Simulation summary

Compound & Symmetry & expt. & Theory & Remark & Result \\
\hline
Sc$_4$SbTe$_2$Se & No. 10 & - & DFT (r2SCAN) & - & resistivity times mean free path along worst axis 29.2 ×10⁻¹⁶ Ω m² \\
HfTe$_2$S$_6$ & No. 12 & - & r2SCAN+rVV10 shifted to the HSE06 gap & - & refractive index at 589 nm (at 6° from a) 3.49; refractive index at 589 nm (nearly perpendicular to the ab plane) 5.13; refractive index at 589 nm (along b) 5.50 \\
Mg5CrRh6 & Immm & - & DFT (r2SCAN) & - & plasma frequency 4.14 eV; rms Fermi velocity 4.49 ×10⁵ m/s; resistivity times mean free path 14.0 ×10⁻¹⁶ Ω m²; lowest plasma frequency 3.43 eV; highest plasma frequency 4.95 eV; resistivity times mean free path along best axis 10.9 ×10⁻¹⁶ Ω m² \\
Y$_2$Ir$_3$ZnSi$_4$ & No. 115 & - & DFT (r2SCAN) & - & plasma frequency 4.26 eV; rms Fermi velocity 5.10 ×10⁵ m/s; resistivity times mean free path 14.9 ×10⁻¹⁶ Ω m²; lowest plasma frequency 2.64 eV; highest plasma frequency 4.87 eV; resistivity times mean free path along best axis 11.4 ×10⁻¹⁶ Ω m² \\
Am(OH)3 & P63/m & formation enthalpy = -1366.8 kJ/mol (hexagonal, powder, 298.15 K, recalculated with revised Am metal dissolution enthalpy, solution calorimetry) & DFT (r2SCAN) & - & energy above hull 0.0 meV/atom; cohesive energy 4.39 eV/atom; density 7.34 g/cm³; formation energy with spin-orbit coupling -1.866 eV/atom \\
Ag2Zn5 & C2/m & - & DFT (r2SCAN) & - & colour CIELAB (L*) 90; colour CIELAB (a*) 0.00; colour CIELAB (b*) 0.00; colour CIELAB (C*) 1 \\
LaCrGe$_3$ & No. 194 & - & DFT (r2SCAN) & - & elastic constant (C11) 186 GPa; elastic constant (C12) 55.5 GPa; elastic constant (C13) 28.7 GPa; elastic constant (C33) 122 GPa; elastic constant (C44) 46.9 GPa \\
ZrTi$_2$Ga & No. 10 & - & DFT (r2SCAN) & - & resistivity times mean free path along worst axis 36.5 ×10⁻¹⁶ Ω m² \\
Na5CuO4 & P4/nmm & - & DFT (r2SCAN) & - & nearest neighbours (Cu–O) 1.85 Å; nearest neighbours (Na–O) 2.31 Å; nearest neighbours (Na–Na) 2.35 Å \\
CsTmZnTe3 & Cmcm & - & r2SCAN+rVV10 & - & distance to the next valence band 0.10 eV \\
La$_{12}$MgNi$_5$ & No. 71 & - & DFT (r2SCAN) & - & plasma frequency 1.92 eV; rms Fermi velocity 2.11 ×10⁵ m/s; resistivity times mean free path 30.5 ×10⁻¹⁶ Ω m²; lowest plasma frequency 1.74 eV; highest plasma frequency 2.05 eV; resistivity times mean free path along best axis 26.6 ×10⁻¹⁶ Ω m² \\
Zr$_3$TiN & No. 12 & - & DFT (r2SCAN) & - & log moment slope with log volume 2.67; hydrostatic bulk modulus 111 GPa \\
Y5PS5 & C2/m & - & DFT (r2SCAN) & - & plasma frequency 3.80 eV; rms Fermi velocity 6.97 ×10⁵ m/s; resistivity times mean free path 24.6 ×10⁻¹⁶ Ω m²; lowest plasma frequency 3.26 eV; highest plasma frequency 4.21 eV; resistivity times mean free path along best axis 20.6 ×10⁻¹⁶ Ω m² \\
V5Mo2Al & I4/mmm & - & DFT (r2SCAN) & - & unscreened plasma energy of free electrons 4.61 eV; least unscreened plasma energy over polarisations 4.52 eV; lowest plasmon 21.69 eV; plasmonic quality −ε1/ε2 at 633 nm 0.03; sunlight absorbed by an opaque piece 36 %; daylight through a 10 nm film 18 % \\
Ti4Co5Al & P4/mmm & - & DFT (r2SCAN) & - & plasma frequency 3.79 eV; rms Fermi velocity 3.90 ×10⁵ m/s; resistivity times mean free path 14.1 ×10⁻¹⁶ Ω m²; lowest plasma frequency 3.19 eV; highest plasma frequency 4.06 eV; resistivity times mean free path along best axis 12.2 ×10⁻¹⁶ Ω m² \\
LaNi$_2$Cu$_3$ & No. 191 & - & DFT (r2SCAN) & - & bulk modulus 126 GPa \\
Ba$_2$Ag$_3$In$_4$Al & No. 115 & - & DFT (r2SCAN) & - & quadrupole coupling size (Al) 3.90 MHz; highest NQR line (Al) 1.17 MHz \\
Pb$_2$BrF$_3$ & No. 12 & - & hybrid DFT (HSE06) & - & calculated least direct gap 4.63 eV; calculated band gap with spin-orbit coupling 4.27 eV; calculated least direct gap with spin-orbit coupling 4.29 eV \\
VFe$_{14}$Al & No. 65 & - & DFT (r2SCAN) & - & mean Bader basin volume (V) 10.3 Å³; mean Bader basin volume (Fe) 12.3 Å³; mean Bader basin volume (Al) 7.8 Å³ \\
Hg3MnS4 & Pmn21 & - & r2SCAN+rVV10 & - & calculated least direct gap 0.36 eV; calculated band gap with spin-orbit coupling 0.34 eV \\
C15H14BrNO3 & P-1 & - & r2SCAN+rVV10 & - & energy above hull 293 meV/atom; cohesive energy 4.93 eV/atom; density 1.75 g/cm³ \\
Y$_3$Os & No. 62 & - & DFT (r2SCAN) & metallic, and in good metals electrons carry most of the heat & bulk over shear modulus 2.15; longitudinal sound speed 3.92 km/s; transverse sound speed 2.10 km/s; mean sound speed 2.34 km/s; Debye temperature 233 K; minimum lattice thermal conductivity 0.50 W/(m K) \\
ScTi$_4$Co$_5$ & No. 123 & - & DFT (r2SCAN) & - & net magnetic moment 0.4 μB per atom \\
FrBH$_4$ & No. 216 & - & DFT (r2SCAN) & - & field gradient Vzz (Fr) 0.00 ×10²¹ V/m²; field gradient Vzz (B) 0.00 ×10²¹ V/m²; field gradient Vzz (H) 1.79 ×10²¹ V/m²; field gradient's asymmetry (H) 0.00; quadrupole coupling size (H) 0.124 MHz; highest NQR line (H) 0.093 MHz \\